Simulation summary

At the r2SCAN+rVV10 level, tetragonal As4Hg2SiSn (space group I-4) (+2% biaxial strain in the (001) plane) shows an elastic strain energy of 4.603 meV atom⁻¹ and an average in-plane normal stress (+ tensile, − compressive) of 1.387 GPa. At the HSE06 level, triclinic As4Cs3H4Rb (space group P1) shows a D_calc of 3.664 g/cm³, a mean nearest-neighbor separation of 2.048 Å, a lattice parameter along the a axis of 6.777 Å, a unit-cell edge length b of 7.615 Å, a c of 7.629 Å and a mean Cs–neighbor distance (3 nearest neighbors) of 3.098 Å. According to r2SCAN, tetragonal gallium aluminum phosphide GaAl2P3 (space group I-4m2) has a lattice parameter along the a axis of 3.866 Å, a c of 16.38 Å, a D_calc of 2.938 g/cm³, a mean nearest-neighbor separation of 2.366 Å, a minimum distance from Ga to its nearest neighbors of 2.367 Å and a longest Ga bond length in the first coordination shell of 2.367 Å. At the HSE06 level, trigonal O6PbRuTe (space group P312) (at 5 GPa) shows a ΔV/V0 of -4.726 %. At the r2SCAN level, cubic Mn3Si (trimanganese silicide) (space group Pm-3n) (on the lattice of Mo3Si) (remark: doubtful; without LO-TO splitting) shows a highest Γ-point phonon frequency of 393 cm^-1. At the r2SCAN level, rhombohedral F4HLi5 (space group R-3m) (+2% biaxial strain in the (0001) plane) shows a perpendicular strain ε⊥ along the (0001) normal of -0.626 %. At the HLE16 level, orthorhombic CsNO3 (cesium nitrate) (space group Pmmn) shows an average ε∞ of 2.096 and a zero-frequency electronic refractive index (directional average) of 1.448. Measurements on CsNO3 (hexagonal, P31) find a refractive index of 1.55. According to r2SCAN+SOC, monoclinic AlAsGa3N2P (space group Cm) has a volume of 16 Å3/atom. According to rVV10, H2HgNCl (space group Pmma) (+1% uniaxial strain along [010]) has a volume of 15 Å3/atom. At the rev-vdW-DF2 level, ZrGeO4 (space group Pmn21) (remark: doubtful: it includes the strain energy of another functional's geometry) shows a formation energy from the elements of -2.6 eV/atom. According to r2SCAN, tetragonal sodium lanthanum zirconium oxide NaLaZrO4 (space group P4/nmm) has a formation energy from the elements of -3.3 eV/atom. At the PET-OMat-S (machine-learned potential) level, AgCu (space group Pm-3m) (remark: without LO-TO splitting) shows a highest Γ-point phonon frequency of 183 cm^-1. According to PBEsol, trigonal Mo2C (dimolybdenum carbide) (space group P-31m) has a near-Fermi-level density of states (DOS, window half-width ≈ 0.2 eV) of 0.651 states/eV per atom. According to HSE06, tetragonal sodium tantalum arsenide NaTaAs2 (space group I-42d) has a volume of 29 Å3/atom. According to PBEsol, monoclinic Pb-Sn compound Pb7Sn3 (space group C2/m) (-1% biaxial strain in the (001) plane) (remark: without LO-TO splitting) has a highest Γ-point phonon frequency of 85 cm^-1. According to N12, tetragonal Ti-Sn compound Ti2Sn (space group I4/mmm) (remark: without LO-TO splitting) has a highest Γ-point phonon frequency of 286 cm^-1. At the LDA level, rhombohedral S2Se2TeZn5 (space group R3m) (+1.5% biaxial strain in the (10-10) plane) shows a volume of 22 Å3/atom. At the SevenNet-l3i5 (machine-learned potential) level, trigonal AlBPSb (space group P3m1) shows a VRH shear modulus G of 37.17 GPa, a polycrystalline Young's modulus (Hill) of 96.44 GPa, an elastic stiffness coefficient c11 of 122.3 GPa, an elastic stiffness coefficient c12 of 49.87 GPa, an elastic stiffness coefficient c13 of 48.15 GPa and an elastic stiffness coefficient c33 of 188.2 GPa. At the PET-OMat-S+D3(BJ) (machine-learned potential) level, orthorhombic AsOsSb (space group Pmn21) (remark: without LO-TO splitting) shows a highest Γ-point phonon frequency of 295 cm^-1. According to HSE06+BSE, wurtzite BeS (space group P63mc) has a real part of the complex refractive index at 589 nm with excitonic effects of 2.451. At the SevenNet-0 (machine-learned potential) level, hexagonal W-Pt compound WPt5 (space group P-62m) shows a volume of 16 Å3/atom. According to SevenNet-0 (machine-learned potential), hexagonal scandium carbide Sc3C (space group P63/mcm) has an elastic stiffness coefficient c44 of 17.79 GPa, a VRH Poisson's ratio of 0.357, a vL (polycrystal) of 6.074 km/s, a transverse sound velocity vt of the polycrystalline aggregate of 2.867 km/s and a θD from the mean sound velocity of 355.8 K. According to TM, Zr2Si3 (space group Fdd2) has a near-Fermi-level density of states (DOS, window half-width ≈ 0.2 eV) of 0.519 states/eV per atom. According to r2SCAN, MgInAlSe4 (space group I-4) (+1.5% biaxial strain in the (110) plane, other dimensions held) has a lowest zone-centre optic mode frequency (negative when imaginary) of 69.65 cm^-1, an average ε∞ of 5.250 and a zero-frequency electronic refractive index (directional average) of 2.291. At the r2SCAN-L level, hexagonal CN4Ta3V2 (space group P-6m2) shows a formation energy from the elements of -1.1 eV/atom. According to vdW-DF3-opt1, tetragonal Hf-Rh-Cu compound Hf2RhCu3 (space group P4mm) has a near-Fermi-level density of states (DOS, window half-width ≈ 0.2 eV) of 0.499 states/eV per atom. At the PBEsol level, CaLaAuIn (space group F-43m) shows a lowest zone-centre optic mode frequency (negative when imaginary) of 44.90 cm^-1, a λe-ph of 0.963 and an electron MFP at room temperature of 3.077 nm. At the ωB97X level, hexagonal Ag2Rb2SeTe (space group P-6m2) (-2% biaxial strain in the (10-10) plane) shows a calculated band gap of 4.7 eV. At the PET-OMat-S (machine-learned potential) level, trigonal Cd3S2Se (space group P31m) shows an orientation-averaged phonon thermal conductivity at room temperature of 8.692 W/(m·K), a lattice thermal conductivity κ⊥ (normal to c) at room temperature of 8.284 W/(m·K), a lattice thermal conductivity in the c direction at room temperature of 9.508 W/(m·K) and an isotropic average of the lattice thermal conductivity tensor at room temperature in the absence of isotopic disorder of 8.909 W/(m·K). According to r2SCAN, orthorhombic CoB (cobalt monoboride) (space group Cmcm) has a bulk resistivity at room temperature of 14 uOhm cm. In the lab, CoB (Pnma) shows a resistivity of 76 μΩ cm (298 K). At the r2SCAN+rVV10 level, orthorhombic Ti-Ru compound Ti2Ru (space group Cmcm) shows a near-Fermi-level density of states (DOS, window half-width ≈ 0.2 eV) of 0.725 states/eV per atom and an energy per atom referenced to the P4/mmm structure of -28.76 meV atom⁻¹. At the PET-OMat-S (machine-learned potential) level, cubic Ti-Ir compound TiIr7 (space group Fm-3m) (+1% biaxial strain in the (001) plane) shows a lowest zone-centre optic mode frequency (negative when imaginary) of 91.39 cm^-1.